- Zr6MoIn (R-3, no. 148): DFT (r2SCAN) 5p orbital population per In atom (occupied states) 2.6, centroid of the occupied In 5p PDOS (EF = 0) -2.22 eV